At the HSE06 level, the Sb–vacancy pair (V$_\text{Si}$–Sb$_\text{Si}$) in diamond cubic silicon (charge 0, spin 1/2, about Cs symmetry, nucleus: Si with 3 Si at 2.36 to 2.50 Å, 3.67 Å from the atom with the most spin, mean of 2 alike) (remark: the ground state is unsure; the isotropic part lacks core polarization) shows a ²⁹Si isotropic hyperfine coupling constant of -13.3 MHz and a silicon-29 dipolar hyperfine coupling constant (A∥ − A$_{iso}$)/2 of -1.20 MHz.

According to r²SCAN on HSE06 geometries, an O interstitial adjacent to an O interstitial (O$_\text{i}$–O$_\text{i}$) in 4H-silicon carbide [P6$_{3}$mc, #186] (4H polytype, charge +1, spin 1/2, about Cs symmetry, nucleus: Si with 1 O at 1.71 Å and 3 C at 1.84 to 1.86 Å, 2.53 Å from the atom with the most spin) (remark: this charge is never the stable one; the isotropic part lacks core polarization) has a ²⁹Si isotropic hyperfine coupling constant of -32.5 MHz and a silicon-29 dipolar hyperfine coupling constant (A∥ − A$_{iso}$)/2 of -0.83 MHz.